compound & space group & case & functional & remark & result \\
\hline
gas-phase dissociative electron attachment e⁻ + ZnPh2 → ZnPh⁻ + Ph & - & - & r2SCAN-D4//ωB97X-D3(BJ) & not checked against measurements & 0 K thermochemical threshold energy 2.24 eV \\
the aqueous cleavage of the Si-Si bond of Si(OH)3-SiH3 (a cluster model of silicon) by water (helped by F⁻) & - & 3 further explicit waters, etchant at 1 mol/L, associative path & ωB97M-V/C-PCM//B3LYP-D4 & this method missed its lab check & overall free-energy barrier ΔG‡ (25 °C, largest climb from the reactants or any earlier minimum) 60.8 kJ/mol; log10 of the reaction rate per bond in 1/s from the Eyring equation at 25 °C with 1 M etchant 2.1 \\
gas-phase dissociative ionization e⁻ + AlMeI2 → AlMeI + I⁺ + 2 e⁻ & - & - & B2GP-PLYP-D3(BJ)//ωB97X-D3(BJ) & not checked against measurements & 0 K thermochemical threshold energy 13.80 eV \\
the reaction Ti(N(CH3)2)2* → Ti(CH3NCH2)(N(CH3)2)* + H* on Si/Ti-terminated C54-TiSi2(131) (axes a < b < c) & - & - & optB88-vdW//rev-vdW-DF2 & this method puts whole depositions too far uphill & reaction energy with each species adsorbed separately 0.17 eV \\
single Rh vacancy at the mixed Rh/Si-terminated RhSi(010) surface (MnP type) & - & ideal truncation of the bulk crystal & RPBE & not checked against measurements & effective energy of formation at 300 °C with respect to the bulk stoichiometric crystal 0.73 eV \\
hexagonal lanthanum oxide & P$\bar{3}$m1, No. 164 & nitrogen incorporated on the oxygen sublattice, charge 0, spin 1/2, on the O site with 6 La at a mean 2.73 Å, about D3d symmetry, nucleus: La with 6 O at 2.35 to 2.73 Å and 1 N at 2.76 Å, 2.76 Å from the atom with the most spin, mean of 6 alike & PBEsol on HSE06 geometries & the isotropic part lacks core polarization & isotropic HFCC for lanthanum-139 -5.22 MHz; anisotropic HF constant b of ¹³⁹La (defined by A∥ = a + 2b) 10.5 MHz \\
α-cristobalite SiO$_{2}$(101) with a single-silanol density of 4.9 nm⁻² & - & band of the Si-O stretch of OH bonded to Si (mixed with the motion of the slab's own bonds; bend of OH bonded to Si; one mode per cell) at the reacting site before the step O-HfCl3* + NH3 → O-HfCl2(NH2)* + HCl (earlier: HfCl4 binds at O-H and loses Cl as HCl), lateral cell size 1.6 nm² & PBEsol & not checked against measurements; rough, from few k-points & in-plane IR intensity per cell (x + y) 37 km/mol \\
monoclinic (P21/c) HfO2 with Y on 6.25% of the cation sites and Ta on 6.25% of the cation sites & - & clamped to the polar phase's (001) plane at +2% biaxial strain, in its own lowest orientation, one quasi-random Hf28Y2Ta2O64 cell & r2SCAN+rVV10 & not checked against measurements & smallest of the three pseudocubic lattice parameters 5.125 angstrom; pseudocubic lattice parameter b$_{pc}$, with a$_{pc}$ ≤ b$_{pc}$ ≤ c$_{pc}$ 5.131 angstrom; largest of the three pseudocubic cell lengths 5.343 angstrom \\
the reaction Mo(NH2)* → Mo* + NH2* on Mo/N-terminated β-Mo2N(001) & - & - & harmonic transition-state theory on optB88-vdW//rev-vdW-DF2 & the same calculation in rev-vdW-DF2 missed its lab check on barriers & log10 k$_{f}$(200 °C) in s⁻¹ 5.0; log10 k$_{f}$(300 °C) in s⁻¹ 6.4; log10 k$_{f}$(400 °C) in s⁻¹ 7.3; base-10 logarithm of the per-site reverse rate constant in s⁻¹ at 300 °C and unit coverages 9.6 \\
gas-phase dissociative ionization e⁻ + SnMe3(iPr) → SnMe2(iPr) + CH3⁺ + 2 e⁻ & - & - & PBE0-D3(BJ)//ωB97X-D3(BJ) & not checked against measurements & 0 K thermochemical threshold energy 12.87 eV \\
*Rh(CH$_{2}$CHCH$_{2}$)$_{3}$ → *Rh(CH$_{2}$CHCH$_{2}$)$_{2}$(CH$_{2}$CHCH) + *H over Rh(211) & - & - & harmonic transition-state theory on optB88-vdW//rev-vdW-DF2 & the same calculation in rev-vdW-DF2 missed its lab check on barriers; it probably has a faster way to split & log10 k$_{f}$(200 °C) in s⁻¹ 8.2; log10 k$_{f}$(300 °C) in s⁻¹ 9.0; log10 k$_{f}$(400 °C) in s⁻¹ 9.6; base-10 logarithm of the per-site reverse rate constant in s⁻¹ at 300 °C and unit coverages 4.1; log10 of the reactive sticking coefficient at 300 °C 0.0 \\
β-silicon nitride & - & phosphorus incorporated on the silicon sublattice paired with a nitrogen-site vacancy, charge -3, spin 1/2, on the N site with 3 Si at a mean 1.74 Å, about Cs symmetry, nucleus: N with 2 Si at 1.62 to 1.63 Å, 2.75 Å from the atom with the most spin & HSE06 & its atoms moved far from the named sites & ¹⁴N HFC principal value A$_{ii}$ (lowest in magnitude) 41.2 MHz; nitrogen-14 hyperfine interaction tensor eigenvalue with the middle absolute value 41.5 MHz; ¹⁴N HFC tensor principal value of greatest magnitude 58.0 MHz; core-polarization contribution to the ¹⁴N isotropic hyperfine coupling constant -4.84 MHz \\
gaseous BF3(NCMe) & - & name: (acetonitrile)trifluoroboron & ωB97M-V//ωB97X-D3(BJ) & - & negative of the cation's reorganisation energy from the neutral geometry (cation fragments into a loose complex) -1.20 eV \\
low-density a-InGaZnO$_{4}$ (ρ = 5.24 g/cm³) & - & Ga atom (bonded to 4 O; 1.90 Å from the defect) at an O vacancy (charge +2; the missing O was bonded to 1 In and 2 Ga; nearest metals Ga at 1.9 Å, Ga at 2.0 Å, In at 2.6 Å, In at 3.0 Å and Zn at 3.5 Å) & r2SCAN & such values missed their lab check; a learned potential made the glass & ⁷¹Ga quadrupole coupling constant (C_Q) 24.6 MHz; asymmetry parameter η of the electric field gradient tensor 0.65 \\
coherent epitaxial Ir film on Zn(0001) & - & 3-monolayer film & r2SCAN+rVV10 & - & E$_{vac}$ − E$_{F}$ 5.62 eV; nearest-neighbour distance between first-layer atoms and substrate Zn atoms 2.66 angstrom; average Bader charge of the first-layer atoms -0.23 e; top-layer spin magnetic moment per atom (Hirshfeld, absolute value) 0.00 μ_B; top-layer ε$_{d}$ relative to E$_{F}$ -2.61 eV \\
clean (0001) facet of Ru & - & reaction [C4H4S]* + Ru(tmm)(CO)3 → [C4H4S]Ru(tmm)(CO)2* + CO (Ru(tmm)(CO)3 = tricarbonyl(trimethylenemethane)ruthenium) at a full inhibitor layer of thiophene (bound by thiophene → C4H4S*; 2.5 per nm²), 1.57 nm² supercell, gas pressure 10 Pa & transition-state theory on rev-vdW-DF2//r2SCAN+rVV10 & not checked against measurements; an unconfirmed saddle; with estimated vibrations & log k (base 10, k in s⁻¹) for the surface reaction from the adsorbed state at 250 °C 6.0 \\
a-GaZnO (Ga:Zn = 2:1) & - & metal with a share of the trapped electrons at interstitial H (charge -1; with two electrons trapped on metals) & r2SCAN ΔSCF & not checked against measurements; a learned potential made the glass; without the cell's charged background, about 0.2 eV higher per unit of positive charge; most sites include a lasting rearrangement of the glass; most sites are probably less stable than at charge +1 & mean shift in Ga 2p core-electron binding energy (ΔCEBE) across 7 sites where the atom is gallium, measured from that element's average in the defect-free film -0.49 eV; Ga 2p BE shift vs. the defect-free film's Ga mean (lowest of 7 Ga sites) -0.79 eV; Ga 2p chemical shift with respect to the average Ga 2p binding energy in the defect-free film, highest of 7 sites where that atom is gallium -0.19 eV \\
gas-phase reaction TiEt(NMe2)3 → TiH(NMe2)3 + C2H4 & - & - & transition-state theory on ωB97M-V//PBE0-D3(BJ) & not checked against measurements & log10(k∞/s⁻¹) at 200 °C -5.3; log10(k∞/s⁻¹) at 300 °C -2.1; log10(k∞/s⁻¹) at 400 °C 0.1 \\
free-standing graphene with a six-atom hole (one ring) & - & in a periodic sheet of 66 atoms & HSE06-D3(BJ) on r2SCAN+rVV10 geometries & - & size of the largest atomic moment that opposes the main one (in its PAW sphere) 0.58 μB; size of the largest atomic moment (in its PAW sphere) 0.58 μB \\
zircon-type ZrSiO$_{4}$ & - & antimony incorporated on the zirconium sublattice & HSE06 & a further charge may be stable; this method missed its lab check & most positive stable charge state 1 e; lowest stable net charge -1 e \\
zinc-blende indium phosphide & - & carbon incorporated on the indium sublattice & r2SCAN+rVV10 & - & d$_{NN}$(C–P) at q = +1 1.99 angstrom; off-centre displacement of the C atom at charge +1 0.04 angstrom; d$_{NN}$(C–P) at q = 0 1.84 angstrom; off-centre displacement of the C atom at charge 0 0.64 angstrom; d$_{NN}$(C–P) at q = -1 1.82 angstrom; off-centre displacement of the C atom at charge -1 0.93 angstrom \\
Al(CH3CH(CH2)CH3)Br2 adsorbed on Al-terminated Al3Ti(110) & - & - & optB88-vdW//rev-vdW-DF2 & the same calculation in rev-vdW-DF2 missed its lab check on binding energies & harmonic-oscillator adsorption free energy at 10 Pa, 200 °C -0.62 eV; harmonic-oscillator adsorption free energy at 10 Pa, 300 °C -0.34 eV; harmonic-oscillator adsorption free energy at 10 Pa, 400 °C -0.06 eV \\
gaseous Mo(C4H6)(CO) & - & name: (butadiene)(carbonyl)molybdenum & ωB97M-V//ωB97X-D3(BJ) & a ground state's spin is unsure & Mo 5s component of the MO hosting the attached electron after geometry relaxation of the anion 51 %; Mo 4d component of the MO hosting the attached electron after geometry relaxation of the anion 22 %; C 2p component of the MO hosting the attached electron after geometry relaxation of the anion 11 %; portion of the geometry-optimised anion's extra-electron orbital falling outside the shells occupied in the free atoms 13 %; excess-electron orbital RMS radius (optimised anion) 2.4 angstrom \\
Si$_{28}$B$_{6}$P$_{4}$O$_{75}$ glass (a borophosphosilicate with Si, B and P in the atomic proportions 14:3:2) & - & reaction Si-O + H2O → Si-OH + H-O of one molecule with one Si-O bond, at one 1.65 Å bond selected for low product energy, attacked Si coordinated by 4 O, leaving O by 1 P and 1 Si, Si–O–P angle 137° & r2SCAN on r2SCAN+rVV10 geometries & not checked against measurements; the glass is a bond-switching model & energy of the pre-reaction complex relative to the gas-phase molecule and the bare glass 0.14 eV \\
reaction Mo((CH3)3CN)2(N(CH3)2)2* → Mo((CH3)3CN)(N(CH3)2)2* + (CH3)3CN* on Si-terminated hexagonal MoSi2(10-11) & - & - & harmonic transition-state theory on RPBE//rev-vdW-DF2 & the saddle has no imaginary mode on a rigid slab; the reactant is unbound in this method, so this means little & log10 k$_{f}$(200 °C) in s⁻¹ 2.2; log10 k$_{f}$(300 °C) in s⁻¹ 4.0; log10 k$_{f}$(400 °C) in s⁻¹ 5.2 \\
V_O near the SiO$_{2}$/4H-SiC(1$\bar{1}$00) interface & - & d = 1.2 Å from interface 2 into a-SiO$_{2}$, local coordination 2 × Si & HSE06 & one site in one model; this method missed its lab check; includes rebonding & configuration coordinate displacement ΔQ for the +2/0 transition 6.7 amu^½ Å \\
aqueous cleavage of the Si-Si bond of SiH3-SiH3 (a cluster model of silicon) by F⁻ with NH4⁺ & - & associative mechanism, 3 additional explicit waters, preformed etchant complex at 1 mol/L & r2SCAN-D4/SMD//B3LYP-D4 & this method missed its lab check; rough, as its top isn't a saddle & overall free-energy barrier ΔG‡ (25 °C, largest climb from the reactants or any earlier minimum) 101.3 kJ/mol; log10(k$_{Eyring}$/s⁻¹) per bond at 25 °C with 1 mol/L pre-associated etchant -5.0 \\
HfBr$_{4}$ adsorbed on the bare (111) facet of Cu & - & molecular adsorption, coverage 1.14 nm⁻² & vdW-DF2 & the same calculation in r2SCAN+rVV10 missed its lab check & ΔE$_{ads}$ (negative means binding) -0.30 eV \\
uncovered (111) face of iridium & - & O atom (in CO; bonded to C) of reacted COS (split into CO (on Ir) and S (on Ir)), coverage 0.98 × 10¹⁴ cm⁻² & RPBE ΔSCF on r2SCAN+rVV10 geometries & not checked against measurements; other products may be lower & O 1s core-level shift (CLS) from O bound to C in gas-phase COS after conversion to the vacuum scale by adding the adsorbate-free surface's work function -2.83 eV \\
*CH$_{2}$CHCH$_{2}$O → *CH$_{2}$CHCH$_{2}$ + *O over Co(0001) & - & - & harmonic transition-state theory on rev-vdW-DF2 & this method missed its lab check on barriers & log10 k$_{f}$(200 °C) in s⁻¹ 8.6; log10 k$_{f}$(300 °C) in s⁻¹ 9.5; log10 k$_{f}$(400 °C) in s⁻¹ 10.0; base-10 logarithm of the per-site reverse rate constant in s⁻¹ at 300 °C and unit coverages 1.5 \\
the reaction TaBr5* + H* → TaBr4* + HBr* on Al-terminated Al3Ta(110) & - & - & harmonic transition-state theory on r2SCAN+rVV10//rev-vdW-DF2 & the same calculation in rev-vdW-DF2 missed its lab check on barriers; close to its periodic image, so may depend on the cell's size; probably too high; only an estimate, as no saddle converged & log10 of the forward rate constant in s⁻¹ at 200 °C, per site at unit coverages 8.7; log10 of the forward rate constant in s⁻¹ at 300 °C, per site at unit coverages 9.7; log10 of the forward rate constant in s⁻¹ at 400 °C, per site at unit coverages 10.5; base-10 logarithm of the per-site reverse rate constant in s⁻¹ at 300 °C and unit coverages 11.9 \\
substitutional defect Al_S in an unsupported 2H-MoS$_{2}$ sheet one monolayer thick & - & - & r2SCAN+rVV10 & such values missed their lab check & E(−2/−1) - E$_{VBM}$ 2.34 eV; E$_{CBM}$ - E(−2/−1) -0.57 eV; vacuum-aligned ε(-1/-2) -3.82 eV \\